Compound & Space group & Case & measured & Functional & Remark & Result \\
\hline
BaCN2 & R-3m & - & BaCN2 (orthorhombic, Pn21a or Pnma): density = 3.11 g/cm³ (single crystal, X-ray density, X-ray diffraction) & HSE06 & - & calculated min. direct gap 5.06 eV; calculated density 3.60 g cm⁻³; ΔE vs. competing phases -476 meV atom⁻¹ \\
CdSbSe2I & R3m, No. 160 & - & - & r2SCAN & without LO-TO splitting & ω_max(Γ) 194 cm^-1 \\
alpha-Sr3(PO4)2 & R-3m & - & - & HSE06 & - & calculated min. direct gap 7.61 eV \\
KNb2B2O2 & R-3m & - & - & r2SCAN & - & calculated density 5.83 g cm⁻³; ΔE vs. competing phases 127 meV atom⁻¹; atomization energy per atom 6.17 eV per atom; density of states at the Fermi energy 0.14 per eV per atom \\
Sn2(BF4)F3 & P3m1, No. 156 & - & - & HSE06 & - & calculated min. direct gap 5.56 eV \\
MoTcZn & P4/nmm & no spin & - & r2SCAN & - & cell volume per atom 14.6 Å³ per atom \\
ZnGaGeP3 & Cm, No. 8 & - & - & HSE06 & - & formation enthalpy -0.35 eV per atom \\
InBF4 & Pbcn, No. 60 & - & - & r²SCAN+rVV10 & - & net magnetization 0.00 Bohr magnetons per atom \\
AgMoO2(AsO4) & Pnma & - & - & r²SCAN with independent particles and HSE06's gap, at long wavelengths & - & long-wavelength birefringence in the independent-particle approximation 0.224; index of refraction n(λ → ∞) at the independent-particle level 2.12 \\
CsRh2Sb2 & I4/mmm, No. 139 & - & - & r2SCAN & - & resistivity ρ at 300 K 28.1 micro-ohm cm \\
RbAuCd4As2 & R-3m & - & - & phonons alone in PBEsol, at 300 K & - & electron λ_mfp(300 K) 30.9 nm \\
CsBe2Cl5 & P31m & - & - & r²SCAN+rVV10 & - & formation enthalpy -1.92 eV per atom \\
InGaTeO6 & P312, No. 149 & - & - & HSE06 & - & calculated band gap 3.36 eV \\
orthorhombic MgGeN2 & Pna2_1, No. 33 & - & - & r2SCAN & - & net magnetization 0.00 Bohr magnetons per atom \\
NaCaCuO2 & I4mm, No. 107 & gap: HSE06, wavelength: 589, thickness: 500 & - & r²SCAN with independent particles and HSE06's gap, at 589 nm & - & real part of the refractive index at 589 nm (provided the direct gap exceeds the photon energy) 2.07; birefringence at 589 nm (if below the direct band gap) 0.011 \\
2H-MoSe2 & - & - & MoSe2 (P63/mmc): electron mass = 0.8 m_e (monolayer) & r²SCAN+D4 & - & effective mass of electrons 0.75 m_e \\
SrLaAu4 & Imm2, No. 44 & - & - & anisotropic Eliashberg theory in PBEsol & - & T_c obtained by solving the anisotropic Eliashberg equations 0.4 K \\
Nb2GeB2 & P6_3/mmc, No. 194 & - & - & linear response in r²SCAN & - & electron-phonon coupling constant λ 0.38 \\
Li7BaZn & P4/mmm, No. 123 & - & - & r2SCAN & - & calculated density 1.88 g cm⁻³; ΔE vs. competing phases 41 meV atom⁻¹; atomization energy per atom 1.62 eV per atom; density of states at the Fermi energy 0.53 per eV per atom \\
Er4YAl15 & R-3m, No. 166 & - & - & r2SCAN & - & calculated density 5.14 g cm⁻³; ΔE vs. competing phases 2 meV atom⁻¹; density of states at the Fermi energy 0.28 per eV per atom \\
La2MnPtO6 & R-3, No. 148 & - & - & HSE06 & - & calculated band gap 2.47 eV \\
ThRhIn5 & P4/mmm, No. 123 & - & - & PBEsol & - & electron-phonon resistivity at 300 K along the direction of highest conductivity 13.07 micro-ohm cm; ρ_max/ρ_min over crystal directions 1.88; phonon contribution to the electrical resistivity at 77 K (Ziman formula) 3.08 micro-ohm cm; phonon-limited temperature coefficient of resistivity α (300 K) 0.35 % per K; Drude relaxation time at 300 K 12.1 fs; ħω_p (PBEsol) 5.12 eV \\
LiPd3H2 & Cmmm, No. 65 & - & - & phonons alone in PBEsol, at 300 K & - & electron λ_mfp(300 K) 11.5 nm \\
Rh3Pb2Sn & P6/mmm, No. 191 & - & - & r2SCAN & - & cell volume per atom 20.5 Å³ per atom \\